| Crystal | System | Functional | Remark | Result |
|---|---|---|---|---|
| reaction Zn(dmap)* → Zn* + dmap* on Ni(111) | dmap: 1-dimethylamino-2-propoxide | harmonic transition-state theory on r²SCAN+rVV10//rev-vdW-DF2 | the same calculation in rev-vdW-DF2 missed its lab check on barriers | decadic logarithm of the forward rate coefficient in s⁻¹ at 200 °C 5.8; decadic logarithm of the forward rate coefficient in s⁻¹ at 300 °C 7.0; decadic logarithm of the forward rate coefficient in s⁻¹ at 400 °C 7.9; log₁₀(k_−1/s⁻¹), reverse step, per site with θ = 1 for each reacting adsorbate, T = 300 °C 6.8 |
| reaction Ta((CH3)3CN)(N(CH3)2)3(NH2)* → Ta((CH3)3CN)(HN(CH3)2)(N(CH3)2)2(NH)* on N-terminated ε-TaN(10-11) | - | harmonic transition-state theory on RPBE//rev-vdW-DF2 | - | decadic logarithm of the forward rate coefficient in s⁻¹ at 200 °C -1.0; decadic logarithm of the forward rate coefficient in s⁻¹ at 300 °C 1.3; decadic logarithm of the forward rate coefficient in s⁻¹ at 400 °C 3.0; lg(k_rev/s⁻¹) at 300 °C 1.0 |
| elementary step *CNH2 → *CNH + *H over Sc/Si-terminated ScSi(010) (lattice parameters ordered c < a < b) | - | harmonic transition-state theory on r²SCAN+rVV10//rev-vdW-DF2 | the same calculation in rev-vdW-DF2 missed its lab check on barriers; the program warned about an electronic state | decadic logarithm of the forward rate coefficient in s⁻¹ at 200 °C 5.3; decadic logarithm of the forward rate coefficient in s⁻¹ at 300 °C 6.8; decadic logarithm of the forward rate coefficient in s⁻¹ at 400 °C 7.9 |
| reaction Mo((CH3)3CN)2(N(CH3)2)2* → Mo((CH3)3CN)2(N(CH3)2)* + N(CH3)2* on Mo(110) precovered with 24.0 B per nm² | A = 1.75 nm² | harmonic transition-state theory on optB88-vdW//rev-vdW-DF2 | the same calculation in rev-vdW-DF2 missed its lab check on clean surfaces' barriers; the search may have missed a lower arrangement of the layer; may be too fast, as any rise to the separated fragments isn't counted | decadic logarithm of the forward rate coefficient in s⁻¹ at 200 °C 8.8; decadic logarithm of the forward rate coefficient in s⁻¹ at 300 °C 9.6; decadic logarithm of the forward rate coefficient in s⁻¹ at 400 °C 10.1; log10 of the reactive sticking coefficient at 300 °C 0.0 |
| elementary step W((CH3)3CN)(ads) → W(ads) + (CH3)3CN(ads) on the W(110) surface | - | harmonic transition-state theory on r²SCAN+rVV10//rev-vdW-DF2 | the same calculation in rev-vdW-DF2 missed its lab check on barriers; a bond is so stretched that an adsorbate may be little more than its pieces; a ligand is bound by another atom than usual; the saddle has no imaginary mode on a rigid slab; the path may not begin at the reactant's pose | decadic logarithm of the forward rate coefficient in s⁻¹ at 200 °C 3.9; decadic logarithm of the forward rate coefficient in s⁻¹ at 300 °C 5.4; decadic logarithm of the forward rate coefficient in s⁻¹ at 400 °C 6.4 |
| surface reaction CH2C(CH2)N_ads → CH2CN_ads + CH2_ads over Cu(111) | - | harmonic transition-state theory on RPBE//rev-vdW-DF2 | - | decadic logarithm of the forward rate coefficient in s⁻¹ at 200 °C 1.2; decadic logarithm of the forward rate coefficient in s⁻¹ at 300 °C 3.4; decadic logarithm of the forward rate coefficient in s⁻¹ at 400 °C 5.0; log₁₀(k_−1/s⁻¹), reverse step, per site with θ = 1 for each reacting adsorbate, T = 300 °C 5.8 |
| reaction CH3C(CH)CHC(CH2)CH2* + O* → CH3C(C)CHC(CH2)CH2* + OH* on the Ru(10-15) surface | - | harmonic transition-state theory on rev-vdW-DF2 | this method missed its lab check on barriers | log10 of the site-normalized forward rate constant in s⁻¹ at unit coverages, 200 °C 3.1; log10 of the site-normalized forward rate constant in s⁻¹ at unit coverages, 300 °C 4.8; log10 of the site-normalized forward rate constant in s⁻¹ at unit coverages, 400 °C 6.0; log₁₀(k_−1/s⁻¹), reverse step, per site with θ = 1 for each reacting adsorbate, T = 300 °C 1.8 |
| elementary step CH2NCH* + * → CHNCH* + H* on CoSi2(111) with Si termination | - | harmonic transition-state theory on optB88-vdW//rev-vdW-DF2 | the same calculation in rev-vdW-DF2 missed its lab check on barriers | decadic logarithm of the forward rate coefficient in s⁻¹ at 200 °C 8.9; decadic logarithm of the forward rate coefficient in s⁻¹ at 300 °C 9.7; decadic logarithm of the forward rate coefficient in s⁻¹ at 400 °C 10.3; log₁₀(k_−1/s⁻¹), reverse step, per site with θ = 1 for each reacting adsorbate, T = 300 °C 9.3 |